{"compound": "amorphous In-Ga-Zn-O (In:Ga:Zn = 4:1:1)", "system": "O atom (bonded to 4 In at 2.13 to 2.47 Å), non-defective cell, melt-quench realization 4", "method": "DFT-r2SCAN", "remark": "such values missed their lab check; a learned potential made the glass", "quadrupole coupling C_Q of ¹⁷O [MHz]": 1.78, "field-gradient asymmetry η": 0.46}
{"compound": "α-Ta2C", "space_group": "P-3m1", "system": "r2SCAN structure", "method": "DFT-PBEsol", "ballistic conductance per area (across the (0001) plane) [×10¹⁵ S/m²]": 0.347, "ballistic conductance per area (across the (10-10) plane) [×10¹⁵ S/m²]": 0.314, "ballistic conductance per area (across the (11-20) plane) [×10¹⁵ S/m²]": 0.311, "ballistic conductance per area (across the (10-11) plane) [×10¹⁵ S/m²]": 0.330}
{"compound": "SiH2I2 adsorbed at the Si-terminated (011) face of MnP-structured RhSi, with axes b < a < c", "method": "detailed balance with unit sticking on r²SCAN+rVV10//rev-vdW-DF2", "remark": "the same calculation in rev-vdW-DF2 missed its lab check on binding energies; some starts fell apart, so it may be short-lived", "log10 of the desorption rate constant in s⁻¹ (200 °C)": 8.4, "log10 of the desorption rate constant in s⁻¹ (300 °C)": 9.8, "log10 of the desorption rate constant in s⁻¹ (400 °C)": 10.8}
{"compound": "silicon nitride cluster model Si(OH)3-NHSiH3 in the second intermediate state of its Si–N bond-breaking reaction with aqueous HF2⁻", "system": "3 further explicit waters, etchant at 1 mol/L, associative path; at this point: adduct", "method": "B3LYP-D4/C-PCM", "Si-N distance (bond to the leaving group) [Å]": 1.991, "Si-F distance (new bond) [Å]": 1.707, "angle between the new bond and the bond to the leaving group [degrees]": 175}
{"compound": "clean a-InGaZnO4 slab", "system": "reaction AlCl3 → AlCl2* + Cl* (dissociative adsorption), slab area 1.16 nm² per cell", "method": "r²SCAN+rVV10", "remark": "one patch of a glass that a learned potential made; so low a frequency is only rough", "lower bound on the transition state's imaginary frequency [cm-1]": 53}
{"compound": "HCOOH* dissociation to CHOH* + O* on F/Mo(110) with 7.1 F atoms/nm²", "system": "cell cross-section 1.12 nm^2", "method": "rev-vdW-DF2", "remark": "not checked against measurements; the layer rearranges into a higher form than its reference, and a lower one may exist", "reaction energy (each species adsorbed separately) [eV]": -0.68}
{"compound": "Au", "space_group": "Fm-3m, No. 225", "system": "hydrogen in an interstitial position", "method": "DFT-r2SCAN", "remark": "not checked against measurements", "formation energy relative to that of H's most stable site [eV]": 0.00}
{"compound": "gas-phase reaction Al(CH3CH(CH3)O)(CH3)2 + SiH(OSiH3)3 → Al(Si(OSiH3)3)(CH3CH(CH3)O)(CH3) + CH4", "system": "second reactant: a molecular model of a hydride; surface modeled: silica", "method": "transition-state theory with Eckart tunneling on ωB97M-V//ωB97X-D3(BJ)", "remark": "not checked against measurements; another of the model's groups binds in the highest saddle, which may lie too low", "log10 of the rate constant in cm³ molecule⁻¹ s⁻¹ (100 °C, high-pressure limit)": -36.4, "log10 of the rate constant in cm³ molecule⁻¹ s⁻¹ (200 °C, high-pressure limit)": -32.3, "log10 of the rate constant in cm³ molecule⁻¹ s⁻¹ (300 °C, high-pressure limit)": -29.6, "log10 of the rate constant in cm³ molecule⁻¹ s⁻¹ (400 °C, high-pressure limit)": -27.6}
{"compound": "m-HfO2", "method": "r²SCAN+rVV10//rev-vdW-DF2", "remark": "not checked against measurements", "harmonic enthalpy of formation at 298 K (from solid Hf and O2 gas at 1 bar) [eV/atom]": -3.855}
{"compound": "bare RuAl(110)", "system": "surface Ru atom (bonded to 6 Al and 4 Ru, and to F of the adsorbate; 0.1 Å above the adsorbate-free surface's top heavy atom) beside reacted SiMe3F (split into C2H6FSi (on Ru) and CH3 (on Ru)), coverage 1.00 per nm²", "method": "RPBE ΔSCF on r²SCAN+rVV10 geometries", "remark": "its lab check passed, but had no case like this; its calibration, in a metal, may not carry over; other products may be lower", "core-level Ru 3d5/2 binding energy (from the Fermi level, calibrated to one measured line) [eV]": 278.74}
{"compound": "wurtzite AlN containing 4.17 at.% boron relative to total cations", "system": "(0001) film, +3% biaxial strain, one Al46B2N48 SQS", "method": "r²SCAN+rVV10", "effective coordination number of Al": 4.0, "mean bond length of Al [Å]": 1.914, "effective coordination number of B": 3.9, "mean bond length of B [Å]": 1.685, "effective coordination number of N": 3.9, "mean bond length of N [Å]": 1.897}
{"compound": "Magnéli phase V5O9", "method": "rev-vdW-DF2", "remark": "not checked against measurements; open d shells are described poorly without a U", "harmonic enthalpy of formation at 298 K (from solid V and O2 gas at 1 bar) [eV/atom]": -2.501}
{"compound": "amorphous Si2N2O surface terminated with 1.7 NH2, 3.4 OH and 3.4 NH groups per nm²", "system": "reaction N-H* + AsH3 → N-AsH2* + H2, simulation cell cross-section 1.18 nm²", "method": "r²SCAN+rVV10", "remark": "one patch of a glass that a learned potential made; the slab has a lower form", "Bader charge of the reacting N atom at the transition state [e]": -1.47, "Bader charge of the reacting As atom at the transition state [e]": 0.98}
{"compound": "Ba-alloyed SrTiO3 perovskite with 3 Ba on the Sr sublattice per 4 formula units", "system": "lowest arrangement found, (110) film at +2% biaxial strain, space group Pm, pseudocubic axes a ≤ b, single domain at 0 K and fixed strain", "method": "DFT-PBEsol", "remark": "the same calculation in r2SCAN+rVV10 missed its lab check; for one orientation of the dopants; the cell is polar, so this may be a frozen ferroelectric's response; omits the quantum motion that keeps real SrTiO3 non-polar", "permittivity between fields of ±1 MV/cm (normal to the film)": 61.4, "polarization induced by 1 MV/cm (normal to the film) [μC/cm²]": 5.35, "energy density stored at 1 MV/cm (normal to the film) [J/cm³]": 2.73}
{"compound": "isolated Ru adatom on Cu(110) under 1.5% biaxial compressive strain", "method": "transition-state theory on RPBE with r²SCAN+rVV10's prefactor", "remark": "not checked against measurements; the prefactor is assumed, and may be tenfold off", "rate per path of hopping in the easiest direction (25 °C) [s⁻¹]": 3.4e+08, "rate per path of hopping in the easiest direction (100 °C) [s⁻¹]": 2.4e+09, "rate per path of hopping in the easiest direction (250 °C) [s⁻¹]": 2.1e+10, "rate per path of hopping in the easiest direction (400 °C) [s⁻¹]": 7.1e+10}
{"compound": "Al", "space_group": "Fm-3m, No. 225", "system": "substitutional Cu on the Al site at the 1/2⟨110⟩ 60° dislocation, slip vector 1/2⟨110⟩ on (111), line sense along ⟨110⟩, one defect per 8.5 Å of dislocation length", "method": "r²SCAN on PBEsol geometries", "remark": "this method missed its lab check", "binding energy to the dislocation (positive if they attract) [eV]": 0.21}
{"compound": "gas-phase dissociative electron attachment e⁻ + AlCl(OMe) → Al(OMe) + Cl⁻", "method": "PBE0-D3(BJ)//ωB97X-D3(BJ)", "remark": "not checked against measurements", "thermochemical threshold energy at 0 K [eV]": -0.45}
{"compound": "O-vacancy defect with H and F added, near the a-HfO2/a-InGaZn4O7 heterointerface", "system": "d_int = 0.6 Å (in a-InGaZn4O7, from interface #1)", "method": "DFT-HSE06", "remark": "one site in one model; not checked against measurements", "binding energy (positive if bound) relative to a free H atom and a free F atom (charge +1 before and after) [eV]": 5.87, "binding energy (positive if bound) relative to a free H atom and a free F atom (charge 0 before and after) [eV]": 7.56}
{"compound": "(0001)-oriented 4H-SiC whose topmost Si atoms each carry one OH", "system": "reaction Mo(CO)6 → Mo(CO)5* + CO, simulation cell cross-section 0.98 nm²", "method": "rev-vdW-DF2//r²SCAN+rVV10", "remark": "not checked against measurements; on the hexagonally stacked one of this polytype's two terraces", "reaction energy (from the separated reactants to the adsorbed products) [eV]": 0.71, "reaction energy (from the separated reactants to the separated products) [eV]": 0.85, "desorption energy of the gaseous product [eV]": 0.13}
{"compound": "two-atom system of uncharged Cr and Os in free space", "system": "lowest-lying electronic state obtained", "method": "scalar-relativistic r²SCAN", "energy of the next electron configuration found above the lowest (0.7 Å apart) [eV]": 0.63, "energy of the next electron configuration found above the lowest (0.8 Å apart) [eV]": 0.90, "energy of the next electron configuration found above the lowest (0.9 Å apart) [eV]": 0.78, "energy of the next electron configuration found above the lowest (1 Å apart) [eV]": 0.43, "energy of the next electron configuration found above the lowest (1.1 Å apart) [eV]": 0.02, "energy of the next electron configuration found above the lowest (1.2 Å apart) [eV]": 0.12}
{"compound": "rutile TiO2 with 2 Al_Ti and 1 V_O per 8-f.u. cell", "system": "lowest-energy arrangement identified, zero stress, space group Cm (No. 8), axes of the ideal rutile cell with a ≤ b", "method": "DFT (LDA)", "remark": "the same calculation in PBEsol on the r2SCAN+rVV10 structure missed its lab check; a lower form of the rutile cell exists", "optical permittivity along a": 5.63, "optical permittivity along b": 5.63, "optical permittivity along c": 6.55}
{"compound": "the reaction Ti(cyclo[CCHCHCHCH])Cl3* → TiCl3* + cyclo[CCHCHCHCH]* on Si-terminated C54-TiSi2(111)", "method": "optB88-vdW//rev-vdW-DF2", "remark": "the same calculation in rev-vdW-DF2 missed its lab check", "activation barrier from the adsorbed reactant [eV]": 1.17}
{"compound": "beta-IrSn4", "system": "structure optimized with r2SCAN", "method": "LAK + Boltzmann transport with a constant mean free path", "remark": "the same calculation in r2SCAN missed its lab check", "apparent carrier density from the size of the mean Hall coefficient at 295 K [×10²² cm⁻³]": 1.43, "Hall mobility at 295 K per nm of mean free path [cm²/(V s)]": 1.88}
{"compound": "hexagonal 2H-MoSe2 (P63/mmc) with Mo sites 3.12% occupied by Nb (5.0×10²⁰ dopants/cm³)", "system": "neutral dopants periodically arranged in the layered bulk, cell fixed to the undoped r2SCAN+rVV10 one, spin-orbit interaction omitted", "method": "TASK on r²SCAN+rVV10 geometries", "remark": "not checked against measurements", "energy of the conduction valley at 0.25 of the way from K to H relative to the band edge (undoped host) [eV]": 0.033, "change on doping in the energy of the conduction valley at 0.25 of the way from K to H relative to the band edge [eV]": 0.006, "depth of the valence valley at K below the valence band edge (undoped host) [eV]": 0.330, "change on doping in the depth of the valence valley at K below the valence band edge [eV]": -0.058}